Formula	Space group	System	Method	Remark	Result
hydrogen-passivated (2×1) reconstruction of the silicon (001) surface, outside the reaction site	-	reaction SnH4(g) → SnH3* + H* (dissociative adsorption) at the two atoms of one dimer (bare Si and bare Si), 2.36 nm² cell	HSE06-D3(BJ)//r2SCAN+rVV10 with a CCSD(T) cluster correction	not checked against measurements	adsorption energy before reaction (negative if bound) -0.52 eV; reaction energy (from the separated reactants to the product) -2.76 eV
gaseous TaClBr	-	name: bromochlorotantalum	ωB97X-D3(BJ)	a ground state's spin is unsure	zero-point energy 0.043 eV
gaseous YCp3	-	name: tris(cyclopentadienyl)yttrium	binary-encounter-Bethe (BEB) theory on Hartree-Fock orbitals with an ωB97M-V threshold	not checked against measurements; Hartree-Fock's electronic state may differ from DFT's	peak total electron-impact ionization cross section 36.7 Å²; electron energy at the peak of the ionization cross section 72 eV
gas-phase reaction Ge(NCO)4 → Ge(NCO)3 + NCO	-	-	a collision-limit estimate on CCSD(T)//PBE0-D3(BJ)	not checked against measurements	log10 of an upper bound on the high-pressure rate constant in s⁻¹ (200 °C) -25.6; log10 of an upper bound on the high-pressure rate constant in s⁻¹ (300 °C) -17.7; log10 of an upper bound on the high-pressure rate constant in s⁻¹ (400 °C) -12.1
InGaZnO<sub>4</sub> in a low-density amorphous state at 5.24 g/cm³	-	H atom (neighbours Ga at 1.59 Å (which has 3 O), Zn at 2.03 Å (3 O); nearest O at 2.82 and 2.86 Å) at an O vacancy holding two H (charge +2; as one H on metal and a hydroxyl; the missing O was bonded to 2 Ga and 1 Zn; nearest metals Ga at 1.8 Å, Zn at 2.0 Å, Ga at 2.7 Å, Zn at 3.1 Å and Zn at 3.6 Å)	r2SCAN	such values missed their lab check, which had only other elements; a learned potential made the glass	quadrupole coupling C_Q of ²H 0.072 MHz; field-gradient asymmetry η 0.16
an isolated pair of neutral B and Ti atoms	-	lowest electronic state found, relative to the separate atoms	scalar-relativistic CCSD(T)	not checked against measurements	interaction energy (0.1 Å apart) 8163.2 eV; interaction energy (0.125 Å apart) 5741.4 eV; interaction energy (0.15 Å apart) 4246.5 eV; interaction energy (0.2 Å apart) 2525.2 eV; interaction energy (0.25 Å apart) 1594.4 eV; interaction energy (0.3 Å apart) 1052.7 eV
In-Ga-Zn oxide (amorphous, 1:3:6 metal atomic ratio)	-	Zn atom (bonded to 4 O; 3.66 Å from the defect) at interstitial H (charge +1; as a hydroxyl; nearest metals Zn at 2.4 Å, Zn at 2.5 Å, Zn at 2.7 Å, Ga at 2.9 Å and In at 2.9 Å)	r2SCAN	such values missed their lab check; a learned potential made the glass	quadrupole coupling C_Q of ⁶⁷Zn 38.0 MHz; field-gradient asymmetry η 0.51
electron-induced ion-pair dissociation of gaseous Rh(CO)(NH<sub>3</sub>) into CO⁺ and Rh(NH<sub>3</sub>)⁻	-	-	PBE0-D3(BJ)//ωB97X-D3(BJ)	not checked against measurements	thermochemical threshold energy at 0 K 16.43 eV
corundum (Al<sub>2</sub>O<sub>3</sub>)	-	point defect Sb<sub>Al</sub>, charge -3, spin 1/2, about C1 symmetry, nucleus: O with 3 Al at 1.77 to 1.92 Å and 1 Sb at 2.12 Å, 2.12 Å from the atom with the most spin	r2SCAN on HSE06 geometries	this charge is never the stable one	quadrupole coupling eQVzz/h of ¹⁷O -2.05 MHz; net spin on the atom (in its Voronoi cell) 0.050 electrons
h-BN-like Al<sub>0.75</sub>Sc<sub>0.25</sub>N with 8.33% Ga substitution on the cation sublattice, layers constrained to be planar	-	clamped to the wurtzite phase's (0001) plane at -2% biaxial strain, one quasi-random Al32Sc12Ga4N48 cell	r2SCAN+rVV10	-	volume per cation site 20.00 Å³; c/a ratio 1.465; mean in-plane stress (positive if tensile) -42.2 GPa
native oxide of tungsten, modeled as amorphous WO<sub>3</sub> with 4.1 OH per nm²	-	reaction SiMe3(NMe2) → SiMe3* + NMe2* (SiMe3(NMe2) = (dimethylamino)trimethylsilane), 1.46 nm² cell	optB88-vdW//r2SCAN+rVV10	r2SCAN+rVV10 missed its lab check on barriers; one patch of a glass that a learned potential made	activation barrier (from the adsorbed state) 0.92 eV; transition-state energy (relative to the separated reactants) -0.09 eV
bare Ru(0001)	-	reaction MoO2Cl2 → MoOCl2* + O* at a full inhibitor layer of bis(dimethylamino)dimethylsilane (bound by SiMe2(NMe2)2 → SiC6H17N2* + ½ H2; 1.9 per nm²), 1.57 nm² cell	r2SCAN+rVV10	not checked against measurements; the inhibitors move aside, over an unknown barrier	reaction energy (from the separated reactants to the adsorbed products) -2.34 eV
gaseous PCl⁻	-	doublet, anion of: phosphorus monochloride	ωB97X-D3(BJ)	-	Hirshfeld charge on the P atom -0.66 e; Hirshfeld charge on the Cl atom -0.34 e; Hirshfeld spin population on the P atom 0.91; Hirshfeld spin population on the Cl atom 0.09
gallium zinc oxide (amorphous, 1 Ga per 1 Zn)	-	O atom (bonded to 2 Ga and 1 Zn; 3.11 Å from the defect) at interstitial H (charge -1; as H on metal; nearest metals Ga at 1.6 Å, Zn at 2.4 Å, Ga at 3.0 Å, Ga at 3.2 Å and Zn at 3.3 Å)	LAK on r2SCAN geometries	such values missed their lab check; a learned potential made the glass; usually not the lowest form at this charge	quadrupole coupling C_Q of ¹⁷O 5.36 MHz
indium zinc oxide (amorphous, 1 In per 5 Zn)	-	O atom (bonded to 1 In and 3 Zn at 1.91 to 2.16 Å), defect-free, quenched sample 2	r2SCAN with semicore states	such values missed their lab check; a learned potential made the glass	quadrupole coupling C_Q of ¹⁷O -1.63 MHz
the 180° domain wall on (11-20) in wurtzite AlN	-	the armchair inversion boundary	r2SCAN+rVV10	this method missed its lab check	expansion across the wall 4 pm
initially bare Mo(110), after adsorbing 4.8 Br per nm²	-	reaction Br(g) → Br(surface), 0.84 nm² cell	r2SCAN+rVV10	this method missed its lab check	mean reaction energy (from zero up to this coverage) -4.24 eV
gaseous Al(vinyl)Cl	-	name: chloro(vinyl)aluminium	binary-encounter-Bethe (BEB) theory on Hartree-Fock orbitals with an ωB97M-V threshold	not checked against measurements	total electron-impact ionization cross section at 50 eV 11.0 Å²; total electron-impact ionization cross section at 70 eV 11.2 Å²; total electron-impact ionization cross section at 100 eV 10.6 Å²; total electron-impact ionization cross section at 200 eV 8.05 Å²; total electron-impact ionization cross section at 500 eV 4.56 Å²; total electron-impact ionization cross section at 1000 eV 2.73 Å²
monoclinic (P21/c) Hf0.5Zr0.5O2	-	clamped to the polar phase's (001) plane at -3% biaxial strain, in its own lowest orientation, one quasi-random Hf16Zr16O64 cell	LDA	not checked against measurements	shortest edge of the pseudocubic cell 4.847 Å; middle edge of the pseudocubic cell 5.042 Å; longest edge of the pseudocubic cell 5.352 Å
gas-phase dissociation MoMeF2⁻ → MoMeF + F⁻	-	-	ωB97M-V//ωB97X-D3(BJ)	not checked against measurements	dissociation energy at 0 K 3.16 eV
NiAl	Pm-3m	F trapped at a vacancy of Ni, F next to 2 Al	r2SCAN+rVV10 on rescaled r2SCAN geometries	not checked against measurements	binding energy of interstitial F to the vacancy (positive if they attract, without zero-point energy) 2.06 eV; binding energy of interstitial F to the vacancy (positive if they attract, with zero-point energy from r2SCAN) 2.08 eV
methylated amorphous SiO2 (a model of SiOCH), with 2.8 Si-CH3 and 1.4 OH per nm²	-	reaction O-H* + Hf(OiPr)4 → O-Hf(OiPr)3* + iPrOH (Hf(OiPr)4 = tetraisopropoxohafnium), 1.45 nm² cell	r2SCAN+rVV10	one patch of a glass that a learned potential made; the slab may have a lower form	Bader charge of the reacting H atom at the transition state 0.63 e; Bader charge of the reacting Hf atom at the transition state 2.67 e
vapor-phase conversion of SiHCl<sub>3</sub> and AlI<sub>3</sub> into SiHCl<sub>2</sub>I and AlClI<sub>2</sub> by exchange of ligands	-	-	PW6B95-D3(BJ)//ωB97X-D3(BJ)	not checked against measurements	activation enthalpy at 298 K (from separated reactants, singlet path) 45.1 kJ/mol
H-terminated Ge(111) (one H per surface Ge atom)	-	etch step (*Ge)3GeH + HF(g) + H2O(g) → (*Ge)2GeHF + *GeH + H2O(g) (HF breaking the Ge-Ge back bond, with H2O as the proton's relay), 1.25 nm² cell	transition-state theory on HSE06-D3(BJ)//r2SCAN+rVV10	r2SCAN+rVV10 missed its lab check on barriers	log10 of the rate constant of crossing the barrier in s⁻¹ (from the adsorbed state, 25 °C) -29.3; log10 of the rate constant of crossing the barrier in s⁻¹ (from the adsorbed state, 250 °C) -11.9; log10 of the rate constant of crossing the barrier in s⁻¹ (from the adsorbed state, 600 °C) -2.6
beta-Ga2O3	C2/m	N on O's site next to a vacancy of O, charge -1, at a 4-fold site of O and a 3-fold site of O, C1 symmetry	RPBE at r2SCAN's lattice	-	bond length N-Ga (the shortest at the defect) 1.853 Å
In-Ga-Zn oxide (amorphous, 3:1:2 metal atomic ratio)	-	Zn atom (bonded to 3 O; to 4 O without the defect; 1.70 Å from the defect) at an O vacancy (charge 0; the missing O was bonded to 2 In and 2 Zn; nearest metals Zn at 1.7 Å, In at 2.0 Å, Zn at 2.3 Å, In at 2.5 Å and In at 3.2 Å)	HSE06 on r2SCAN geometries	such values missed their lab check; a learned potential made the glass; it may ionize in a larger cell	quadrupole coupling C_Q of ⁶⁷Zn 20.2 MHz
one excess Ca atom in hydrogenated a-SiCN at 39 at.% H	-	charge 0, mean over cells' lowest sites	r2SCAN	this method missed its lab check; the glass is a bond-switching model	distance from Ca to its nearest atom 2.25 Å
Si dangling bond (three C back bonds) near the interface of SiO<sub>2</sub> with the polar faces of 4H-SiC	-	0.8 Å into the 4H-SiC from interface 1, the Si face, (0001), of 4H-SiC against SiO2, total charge 0, reaction: Si• + HF → Si-F + H	HSE06	one path at one site in one model; the released atom ends up bonded, not free; not checked against measurements	energy of the initial state relative to the neutral dangling bond alone and HF in the gas -0.24 eV; energy of the final state relative to the neutral dangling bond alone and HF in the gas -1.83 eV; reaction energy from separated reactants to separated products 0.09 eV
cubic In<sub>2</sub>O<sub>3</sub>	-	(v<sub>In</sub> + Sn<sub>In</sub>) complex, charge -1, spin 1/2, on the In site with 6 O at a mean 2.18 Å and the In site with 6 O at a mean 2.19 Å, about C1 symmetry, nucleus: In with 6 O at 2.12 to 2.23 Å, 4.7 Å from the atom with the most spin	PBEsol on HSE06 geometries	this charge is never the stable one; the sign means little, as η is near 1	quadrupole coupling eQVzz/h of ¹¹⁵In -108 MHz
4H-SiC	-	point defect N<sub>i</sub>, 4H polytype, charge 0, spin 1/2, about Cs symmetry, nucleus: Si with 4 C at 1.85 to 1.89 Å, 4.4 Å from the atom with the most spin, mean of 2 alike	HSE06	-	net spin on the atom (in its Voronoi cell) 0.007 electrons; net s spin on the atom (in its PAW sphere) 0.002 electrons; net p spin on the atom (in its PAW sphere) 0.004 electrons
H at an interstitial site in amorphous In-Zn oxide (In:Zn = 2:1 at. ratio)	-	168-atom sample no. 8	DD-PBE0	a learned potential made the glass; not checked against measurements; corrected for the glass's own relaxation	transition level below conduction band (+1/-1, between each charge's most stable site, counting only the hydride at -1) -1.05 eV; transition level below conduction band (+1/-1, between each charge's most stable site) -0.72 eV
clean W(110) surface	-	reaction [C2H6N]* + Ru(EtCp)2 → EtCp* + [C2H6N]Ru(EtCp) (Ru(EtCp)2 = bis(ethylcyclopentadienyl)ruthenium) at a full inhibitor layer of bis(dimethylamino)dimethylsilane (bound by SiMe2(NMe2)2 → SiC4H12N* + C2H6N*; 1.3 per nm²), 1.48 nm² cell, gas at 10 Pa	transition-state theory on rev-vdW-DF2//r2SCAN+rVV10	not checked against measurements; from a constrained structure, not a true saddle; with estimated vibrations	log10 of the rate constant of the reaction from the adsorbed state in s⁻¹ (250 °C) -30.7